First-principles data

We ran DFT-r2SCAN on CdPtSn2O6 (Cmmm) and found that its longest distance from Sn to its first shell of neighbours is 2.085 Å.
When SnGe4Si (Imm2) (pressurized to 1.5 GPa) is calculated with DFT-HSE06, the longest distance from Sn to its first shell of neighbours is 2.585 Å and the change in volume is -2.046 %.
We ran DFT-r2SCAN on HfSnO4 (Cmmm) (biaxial ε_∥ = -1.5%, (001) plane) and found that its longest distance from Sn to its first shell of neighbours is 2.076 Å and its strain normal to the (001) plane is 1.031 %.
We ran DFT-r2SCAN on Cd2Sn2As2BiSb (C2) (pressurized to 1 GPa) and found that its longest distance from Sn to its first shell of neighbours is 2.866 Å and its change in volume is -2.131 %.
When Sn2PtS3Se3 (Cm) (+1% biaxial strain in the (001) plane) is calculated with r2SCAN+rVV10, the longest distance from Sn to its first shell of neighbours is 2.700 Å and the strain normal to the (001) plane is -1.254 %.
We ran DFT-r2SCAN on SnSi2 (Imma) and found that its longest distance from Sn to its first shell of neighbours is 2.754 Å.
We ran DFT-r2SCAN on Ca2SnTe3 (Immm) (under uniaxial strain of -1% in the [010] direction) and found that its longest distance from Sn to its first shell of neighbours is 3.212 Å and its mean transverse strain is 0.109 %.
We ran DFT-r2SCAN on ordered Cu5Sn0.5Ge0.5 (C2/m) (pressurized to 6 GPa) and found that its longest distance from Sn to its first shell of neighbours is 2.661 Å and its change in volume is -3.732 %.
When IrSnSe4 (C2/m) (biaxial ε_∥ = -0.8%, (100) plane) is calculated with r2SCAN+D3(BJ), the longest distance from Sn to its first shell of neighbours is 2.712 Å and the strain normal to the (100) plane is 0.606 %.
We ran DFT-HSE06 on Ca2Ti2SnSiO10 (C2) (biaxial ε_∥ = +2.25%, (010) plane) and found that its longest distance from Sn to its first shell of neighbours is 1.928 Å and its strain normal to the (010) plane is -1.480 %.
We ran DFT-r2SCAN on Cu2CdSnS2Te2 (Fmm2) (at 1 GPa) and found that its longest distance from Sn to its first shell of neighbours is 2.733 Å and its change in volume is -1.660 %.
When ordered Sn0.25Ge0.75S (Pm) (biaxial ε_∥ = -2.4%, (001) plane) is calculated with r2SCAN+rVV10, the longest distance from Sn to its first shell of neighbours is 2.663 Å and the strain normal to the (001) plane is 1.323 %.
We ran DFT-r2SCAN on ordered Sn0.5Ge0.25Si0.25 (Pmm2) (under uniaxial strain of -2.25% in the [010] direction) and found that its longest distance from Sn to its first shell of neighbours is 2.771 Å and its mean transverse strain is 0.509 %.
We ran DFT-r2SCAN on In2SnBi2 (C2/m) (+0.5% biaxial strain in the (100) plane) and found that its longest distance from Sn to its first shell of neighbours is 3.868 Å and its strain normal to the (100) plane is -0.556 %.
When PbSnSeS (Pmm2) (biaxial ε_∥ = +3%, (100) plane) is calculated with DFT-r2SCAN, the longest distance from Sn to its first shell of neighbours is 3.421 Å and the strain normal to the (100) plane is -1.748 %.
When SnPb3C2Ge2 (Pmm2) (biaxial ε_∥ = +0.8%, (001) plane) is calculated with DFT-r2SCAN, the longest distance from Sn to its first shell of neighbours is 2.282 Å and the strain normal to the (001) plane is -0.814 %.
When ordered Sn0.25Si0.75 (Pmmn) (under uniaxial strain of -1.5% in the [010] direction) is calculated with DFT-r2SCAN, the longest distance from Sn to its first shell of neighbours is 2.593 Å and the mean transverse strain is 0.322 %.
When Sr2SnO2SeS (Cm) (biaxial ε_∥ = +0.5%, (100) plane) is calculated with DFT-r2SCAN, the longest distance from Sn to its first shell of neighbours is 1.984 Å and the strain normal to the (100) plane is -0.350 %.
We ran DFT-r2SCAN on Pb2GeSn (Pmm2) (at 3 GPa) and found that its longest distance from Sn to its first shell of neighbours is 2.829 Å and its change in volume is -6.502 %.
When Si2GeSn (Fmm2) (at 2 GPa) is calculated with DFT-r2SCAN, the longest distance from Sn to its first shell of neighbours is 2.603 Å and the change in volume is -2.772 %.
We ran DFT-r2SCAN on ε-Cu3Sn (Pmmn) (biaxial ε_∥ = -0.8%, (001) plane) and found that its longest distance from Sn to its first shell of neighbours is 2.773 Å and its strain normal to the (001) plane is 1.103 %.
We ran DFT-r2SCAN on alpha-SnS (Pnma) (biaxial ε_∥ = -1.5%, (001) plane) and found that its longest distance from Sn to its first shell of neighbours is 2.650 Å and its strain normal to the (001) plane is 2.227 %.
When eta-AuSn4 (Ccce) (+0.8% biaxial strain in the (010) plane) is calculated with DFT-r2SCAN, the longest distance from Sn to its first shell of neighbours is 3.072 Å and the strain normal to the (010) plane is -0.962 %.
When NaSnBr3 (Cmc21) (biaxial ε_∥ = +1%, (010) plane) is calculated with r2SCAN+rVV10, the longest distance from Sn to its first shell of neighbours is 3.283 Å and the strain normal to the (010) plane is -0.923 %.